Al1 Au2 Ca1 Zn1 in I-4m2
functional: r2SCAN meta-GGA
calculated band gap with SOC: 0.00 eV

Ba6 O1 S1 Sn2 in Fm-3m
functional: HSE06 hybrid DFT
calculated band gap with SOC: 0.00 eV

Ca4HgSn2 in R-3m
functional: HSE06 hybrid DFT
calculated band gap with SOC: 0.00 eV

Hf2GeSi in P21/m
functional: HSE06 hybrid DFT
calculated band gap with SOC: 0.00 eV

Ba5 Sn2 in Ibam
functional: r2SCAN meta-GGA
calculated band gap with SOC: 0.00 eV

Ni5Pt4Cu4 in I4/m
functional: r2SCAN meta-GGA
calculated band gap with SOC: 0.00 eV

Hf2 Ni3 Sc1 in P4/mmm
functional: r2SCAN meta-GGA
calculated band gap with SOC: 0.00 eV

MgPd4Sn in C2/m
functional: r2SCAN meta-GGA
calculated band gap with SOC: 0.00 eV

Bi2 Ni1 Pt1 Y2 in Pm
functional: r2SCAN meta-GGA
calculated band gap with SOC: 0.00 eV

ScTiSnN in P63mc
functional: r2SCAN meta-GGA
calculated band gap with SOC: 0.00 eV

Ni7 Sn3 Y2 in Cmce
functional: r2SCAN meta-GGA
calculated band gap with SOC: 0.00 eV

SrRh4Sn6 in I-42m
functional: r2SCAN meta-GGA
calculated band gap with SOC: 0.00 eV

Sr2BiTiO6 in R-3
functional: r2SCAN meta-GGA
calculated band gap with SOC: 0.00 eV

Ag1 Ba2 Sn6 in P-3m1
functional: r2SCAN meta-GGA
calculated band gap with SOC: 0.00 eV

Mg3In4Sn2 in C2/c
functional: r2SCAN meta-GGA
calculated band gap with SOC: 0.00 eV

Al4 La4 O15 Sr1 Ti1 in Cmmm
functional: HSE06 hybrid DFT
calculated band gap with SOC: 4.22 eV

Al7 In1 N8 in Cm
functional: HSE06 hybrid DFT
calculated band gap with SOC: 4.52 eV

Mg1 Pt1 Si2 in P2$_1$/m
functional: r2SCAN meta-GGA
calculated band gap with SOC: 0.00 eV

Ir6 Ni1 Rh1 in P4/mmm
functional: r2SCAN meta-GGA
calculated band gap with SOC: 0.00 eV

Nb2WSe2S4 in Cm
functional: r2SCAN+rVV10
calculated band gap with SOC: 0.00 eV

La2 Pt4 Si3 Zn1 in P-4m2
functional: r2SCAN meta-GGA
calculated band gap with SOC: 0.00 eV

BaPdPt2In4 in R-3m
functional: r2SCAN meta-GGA
calculated band gap with SOC: 0.00 eV

MgPdBi in F-43m
functional: r2SCAN meta-GGA
calculated band gap with SOC: 0.00 eV

C3 Hf4 P3 Ti2 in C2/c
functional: r2SCAN meta-GGA
calculated band gap with SOC: 0.00 eV